First-principles data

Within the Bethe-Salpeter equation for an X-ray absorption spectrum (on r2SCAN's bands), CdCN2 in R-3m is found to have a BSE absorption cross-section at the first N K-edge peak of 2.12 Mb. orthorhombic ZnCd2Se2S in Imm2 was studied in r2SCAN, where its shear modulus G equals 20 GPa and its elastic modulus (E) equals 53 GPa. rhombohedral NbZr3C4 in R-3m was studied in Meep, on r2SCAN, where its WGP ER (λ = 365 nm) equals 29.0 dB and its TM transmittance of the wire-grid polarizer at 365 nm equals 65 %. orthorhombic TiHf2O6 in Pbcn (temperature: 300) was studied in r2SCAN, where its r2SCAN Boltzmann-transport lattice thermal conductivity κl along the best-conducting direction at room temperature equals 4.46 W/(m K), its average lattice thermal conductivity κL at room temperature without isotope scattering (Boltzmann transport equation, r2SCAN) equals 3.87 W/(m K), its fractional four-phonon contribution to the inverse lifetime of heat-carrying phonons at room temperature from Boltzmann transport theory at the r2SCAN level equals 4.0 %, its phonon mean free path at 50% cumulative lattice thermal conductivity at room temperature (BTE, r2SCAN) equals 21.4 nm, its κph,a (300 K, r2SCAN BTE) equals 4.40 W/(m K) and its phonon thermal conductivity along b at room temperature from r²SCAN Boltzmann transport calculations equals 2.61 W/(m K). Within Meep, on r2SCAN with the gap of HSE06, monoclinic RuZnO4 in P2/c is found to have a WGP ER (λ = 365 nm) of 24.5 dB and a TM transmittance of the wire-grid polarizer at 365 nm of 66 %. monoclinic TaNdCa2O6 in P21 was studied in r2SCAN, where its volume per atom equals 13.4 A^3/atom. Mg4W2O9 in C2/c was studied in r2SCAN+U with independent particles and r2SCAN+U's gap, at long wavelengths, where its long-wavelength birefringence in the independent-particle approximation equals 0.044 and its long-wavelength refractive index (IPA) equals 2.06. rhombohedral BaAl2O7B2 in R32 was studied in HSE06, where its volume per atom equals 14.9 A^3/atom. tetragonal GaZn3O4 in I-42m was studied in r2SCAN, where its mass density equals 5.62 g/cm3, its energy above the lowest-energy combination of other phases equals 131 meV/atom, its cohesive energy equals 3.86 eV per atom and its N(EF) equals 0.10 per eV per atom. Within r2SCAN, rhombohedral ScGaB2O6 in R-3 is found to have a calculated lowest direct bandgap of 5.14 eV. Within r2SCAN+U, rhombohedral FeV3P6O24 in R3 is found to have a volume per atom of 12.6 A^3/atom. Within r2SCAN+rVV10, HgSnS in Cmme is found to have a formation enthalpy of -0.29 eV per atom. Within HSE06+D3, valentinite (Sb2O3) is found to have a formation enthalpy of -1.30 eV per atom. Experimentally, Sb2O3 (Pccn) has a formation enthalpy of -709 kJ/mol (α, orthorhombic). orthorhombic GaNi2Tm6 in Immm was studied in r2SCAN, where its plasma frequency anisotropy ωp,mid/ωp,max along the principal axes equals 0.81, its solar absorptance of a flat surface equals 42 %, its visible light transmittance of a film 10 nm thick equals 26 %, its localised surface plasmon Q factor (−ε1/ε2) for 633 nm light equals 0.16, its optical reflectivity at a wavelength of 633 nm equals 57 % and its reflectance contrast between polarisations at 633 nm equals 9 points. trigonal Mg4Bi2O9 in P-3c1 (temperature: 300, grain: 20) was studied in Boltzmann equation in PBEsol, where its mean κL at room temperature (BTE, PBEsol) equals 7.41 W/(m K), its smallest principal value of the PBEsol BTE lattice thermal conductivity tensor at room temperature equals 6.90 W/(m K), its PBEsol-BTE phonon thermal conductivity anisotropy factor (maximum/minimum) at room temperature equals 1.22, its average fractional linewidth Γ/ω at room temperature from the phonon BTE with PBEsol force constants equals 1.42 %, its relative contribution of phonon coherences to the lattice thermal conductivity at room temperature (BTE, PBEsol) equals 5.11 % and its directionally averaged κL at room temperature for 20 nm grains from the PBEsol phonon BTE equals 2.15 W/(m K). monoclinic MnMgGe2O6 in C2/c was studied in Boltzmann equation in the hybrid HSE06 (remark: without scattering by spins), where its ratio of κL along the most conductive direction to that along the least conductive at room temperature (Boltzmann transport, HSE06) equals 1.93, its LTC in the most thermally resistive direction at room temperature from the phonon Boltzmann equation at the HSE06 level equals 4.90 W/(m K) and its average lattice thermal conductivity at room temperature (HSE06) equals 6.62 W/(m K). Within r2SCAN, La3Al11 in Immm is found to have a shear modulus G of 52 GPa and an elastic modulus (E) of 126 GPa. tetragonal CdHo4 in I4/mmm was studied in vdW-DF-cx, where its formation enthalpy equals -0.12 eV per atom. Within Boltzmann equation in the hybrid HSE06, monoclinic Zn2Sr2As3 in C2/m is found to have a coherence fraction κC/κL at room temperature (HSE06, BTE) of 10.76 %, a ratio of κL along the most conductive direction to that along the least conductive at room temperature (Boltzmann transport, HSE06) of 1.70, a LTC in the most thermally resistive direction at room temperature from the phonon Boltzmann equation at the HSE06 level of 1.62 W/(m K), an average phonon linewidth-to-frequency ratio at room temperature from the Boltzmann transport equation with HSE06 of 2.19 %, a direction-averaged lattice thermal conductivity κ_lat at room temperature from the HSE06 phonon BTE of 2.09 W/(m K) and an isotropically averaged κph for 20 nm grains at room temperature at the HSE06 level of 1.14 W/(m K). Within Meep, on r2SCAN with the gap of HSE06, rhombohedral VTiO3 in R3c is found to have a WGP ER (λ = 365 nm) of 0.4 dB and a TM transmittance of the wire-grid polarizer at 365 nm of 89 %. orthorhombic Bi3Rh2Ca3 in Cmcm was studied in r2SCAN+rVV10, where its formation enthalpy equals -0.71 eV per atom. monoclinic AsHS2 in Cc was studied in r2SCAN, where its volume per atom equals 22.1 A^3/atom. cubic InTiNi2 in Fm-3m was studied in PBEsol, where its electrical resistivity of a square nanowire 8 nm wide at room temperature equals 69.7 μΩ cm. Within r2SCAN+U, tetragonal VCaO2 in I41/amd is found to have a compression modulus of 146 GPa. Within r2SCANh, monoclinic K2Sb4O11 in C2/m is found to have a calculated E_gap of 3.84 eV. Li4Sn3V5O16 in P1 was studied in Meep, on r2SCAN with the gap of HSE06, where its WGP ER (λ = 365 nm) equals 0.6 dB and its TM transmittance of the wire-grid polarizer at 365 nm equals 94 %. The (110) surface of Co2Si3 in Pcca (no spin) was studied in r2SCAN (remark: perhaps lowered by a distortion), where its surface energy γ equals 1.24 J/m2. Within HSE06, monoclinic MgCu2SiSe3S in Cm is found to have a calculated lowest direct bandgap of 2.22 eV, a bandgap calculated with spin–orbit coupling (SOC) of 2.19 eV, a mass density of 4.36 g/cm3 and an energy above the lowest-energy combination of other phases of 7 meV/atom. Within r2SCANh, lithium niobite (NbLiO2) is found to have a calculated lowest direct bandgap of 2.40 eV, a bandgap calculated with spin–orbit coupling (SOC) of 2.34 eV, a mass density of 5.80 g/cm3 and an energy above the lowest-energy combination of other phases of -122 meV/atom. an orthorhombic MoO3(010) slab in Pbcn was studied in PBEsol, where its surface energy γ equals 0.26 J/m2. orthorhombic CuNd2KS4 in Cmcm was studied in HSE06 (remark: 4f moments left out), where its net spin moment equals 0.00 μB per atom. Within the Boltzmann equation for a metal (on r2SCAN's electron-phonon coupling, with PBEsol's spin-orbit correction), tetragonal Al4ZnNi2Hf in I4/mmm is found to have an electronic mean free path ℓ at room temperature from r²SCAN, with any spin–orbit coupling correction included of 10.0 nm, an electron-phonon resistivity ρe-ph at room temperature of 14.50 μΩ cm, a r2SCAN resistivity of a square wire of width 8 nm at room temperature, including any spin-orbit correction of 22.5 μΩ cm, a r2SCAN Drude scattering time τ of electrons at room temperature, including any SOC correction of 16.3 fs, a resistivity anisotropy ρ_max/ρ_min (r2SCAN, with any spin-orbit correction) of 1.77 and an electrical resistivity due to phonon scattering at room temperature in the direction of highest conductivity (r²SCAN plus any spin-orbit coupling correction) of 12.41 μΩ cm.